Calculated properties

Within rev-vdW-DF2//r²SCAN+rVV10, the reaction O-H* + Hf(NO3)4 → O-Hf(NO3)3* + HNO3 on model of the native oxide film on cobalt, wurtzite CoO(0001) with bridging OH at a surface density of 5.7 nm⁻² (1.40 nm² supercell) (remark: r2SCAN+rVV10 missed its lab check on barriers; a lower path may exist; this method nearly closes the oxide's gap) is found to have an apparent activation energy relative to the separated reactants of -1.19 eV.

The reaction [C8H20NSi]* + Ru(EtCp)2 → EtCp* + [C8H20NSi]Ru(EtCp)* (Ru(EtCp)2 = bis(ethylcyclopentadienyl)ruthenium) at a full inhibitor layer of butyl(dimethylamino)dimethylsilane (bound by SiMe2(nBu)(NMe2) → SiC8H20N* + ½ H2; 1.3 per nm²), less one molecule per cell, on bare Cu(111) surface (1.48 nm² supercell) was studied in rev-vdW-DF2//r²SCAN+rVV10 (remark: not checked against measurements; from a constrained structure, not a true saddle), where its apparent activation energy relative to the separated reactants equals 3.74 eV and its energy barrier with respect to the adsorbed state equals 4.68 eV.

The reaction Co(CO)3(NO) → Co(CO)3* + NO* on clean TiN(100) (1.16 nm² supercell) was studied in r²SCAN+rVV10 (remark: this method missed its lab check on barriers; the saddle may be that of another motion), where its apparent activation energy relative to the separated reactants equals -1.32 eV.

The reaction O-H* + Hf(MeCp)2Me(OMe) → O-Hf(MeCp)2Me* + MeOH (Hf(MeCp)2Me(OMe) = methoxo(methyl)bis(methylcyclopentadienyl)hafnium) at a full inhibitor layer of ethanol (bound by EtOH + OH* → C2H5O* + H2O; 5.9 per nm²), less one molecule per cell, on a-HfO2 with an OH site density of 6.7 sites/nm² (1.19 nm² supercell) was studied in rev-vdW-DF2//r²SCAN+rVV10 (remark: not checked against measurements; a spectator ligand has slipped on or left its metal; one patch of a glass that a learned potential made), where its apparent activation energy relative to the separated reactants equals 2.09 eV, its energy barrier with respect to the adsorbed state equals 2.90 eV, its increase in TS energy caused by the inhibitor, relative to the uninhibited surface, each at its best site equals 2.58 eV, its reaction energy from the separated reactants to the adsorbed products equals 2.08 eV and its reaction energy between isolated reactants and isolated products equals 2.25 eV.

Within optB88-vdW//r²SCAN+rVV10, the reaction [C6H5N]H* + Mo(NtBu)2(NMe2)2 → [C6H5N]Mo(NtBu)2(NMe2)* + HNMe2 (Mo(NtBu)2(NMe2)2 = bis(tert-butylimido)bis(dimethylamido)molybdenum) at a full inhibitor layer of aniline (bound by aniline → C6H6N* + ½ H2; 2.7 per nm²) on bare W(110) surface (1.48 nm² supercell) (remark: not checked against measurements; from a constrained structure, not a true saddle) is found to have an apparent activation energy relative to the separated reactants of 0.14 eV and an energy barrier with respect to the adsorbed state of 1.42 eV.

The reaction [C8H17O3P]H* + HfCl4 → [C8H17O3P]HfCl3* + HCl at a full inhibitor layer of octylphosphonic acid (bound by OctPO3H2 + NH2* → PC8H18O3* + NH3; 4.3 per nm²), less one molecule per cell, on NH2/NH-terminated amorphous Si3N4 (4.3 NH2/nm², 4.3 NH/nm²) (1.16 nm² supercell) was studied in HSE06-D3(BJ)//r²SCAN+rVV10 (remark: not checked against measurements; from a constrained structure, not a true saddle; its edge-sharing tetrahedra may be unusually reactive; one patch of a glass that a learned potential made; the reference layer relaxed to a lower form; the slab has a lower form; the top may be a constrained point on the way into the layer), where its apparent activation energy relative to the separated reactants equals -0.31 eV.

The reaction [C5H6O2]H* + CoCp2 → [C5H6O2]Co(C5H5)* + CpH (CoCp2 = bis(cyclopentadienyl)cobalt) at a full inhibitor layer of acetylacetone (enol) (bound by Hacac → C5H7O2* + ½ H2; 2.5 per nm²) on bare Ru(0001) surface (1.57 nm² supercell) was studied in optB88-vdW//r²SCAN+rVV10 (remark: not checked against measurements), where its apparent activation energy relative to the separated reactants equals 0.99 eV, its energy barrier with respect to the adsorbed state equals 2.10 eV, its reaction energy from the separated reactants to the adsorbed products equals -0.05 eV and its reaction energy between isolated reactants and isolated products equals 0.45 eV.

The reaction HfCl4 → HfCl3* + Cl* at a full inhibitor layer of butanethiol (bound by BuSH → C4H9S* + ½ H2; 5.7 per nm²), less one molecule per cell, on bare Ir(111) (1.59 nm² cell) was studied in r²SCAN+rVV10 (remark: not checked against measurements), where its apparent activation energy relative to the separated reactants equals 0.24 eV, its energy barrier with respect to the adsorbed state equals 1.30 eV, its increase in TS energy caused by the inhibitor, relative to the uninhibited surface, each at its best site equals 2.02 eV and its reaction energy from the separated reactants to the adsorbed products equals -0.71 eV.

Within HSE06-D3(BJ)//r²SCAN+rVV10, the reaction Ru(C5H5)* + H2 → RuH(C5H5)* + H* (with that H on an atom that held the fragment) on a-Ta2O5, 4.7 OH·nm⁻², with O-Ru(C5H5)* from ruthenocene (O-H* + RuCp2 → O-Ru(C5H5)* + CpH) (1.27 nm² supercell) (remark: not checked against measurements; one patch of a glass that a learned potential made; the slab has a lower form) is found to have an apparent activation energy relative to the separated reactants of 0.73 eV and a reaction energy from the separated reactants to the adsorbed products of -0.10 eV.

Within rev-vdW-DF2//r²SCAN+rVV10, the reaction O-H* + Hf(NMe2)4 → O-Hf(NMe2)3* + HNMe2 (Hf(NMe2)4 = tetrakis(dimethylamido)hafnium) at a full inhibitor layer of bis(dimethylamino)dimethylsilane (bound by SiMe2(NMe2)2 + H* → SiC4H12N* + C2H7N; 1.9 per nm²), less one molecule per cell, on disordered RuO2 on Ru(0001) with an OH density of 3.8 nm⁻² (ruthenium native-oxide model) (1.57 nm² supercell) (remark: not checked against measurements; from a constrained structure, not a true saddle; its electronic state is in doubt; one patch of a glass that a learned potential made; the products lie above the transition state) is found to have an apparent activation energy relative to the separated reactants of -2.77 eV and an increase in TS energy caused by the inhibitor, relative to the uninhibited surface, each at its best site of 0.02 eV.

The reaction Si-H* + MoCl5 → Si-Cl* + MoHCl4 on OH- and H-passivated Si(100)-(2×1) with one of each on every dimer and the OH groups lined up on a single side of the row (1.18 nm² supercell) was studied in HSE06-D3(BJ)//r²SCAN+rVV10 (remark: r2SCAN+rVV10 missed its lab check on barriers; a lower path may exist), where its apparent activation energy relative to the separated reactants equals -0.53 eV.

Within r²SCAN+rVV10, the reaction MoCl5 → MoCl4* + Cl* at a full inhibitor layer of butanethiol (bound by BuSH → C4H9S* + ½ H2; 6.1 per nm²) on bare Co(0001) surface (1.47 nm² supercell) (remark: not checked against measurements; a surface atom is drawn up, over an unknown barrier; from a constrained structure, not a true saddle) is found to have an apparent activation energy relative to the separated reactants of 1.30 eV.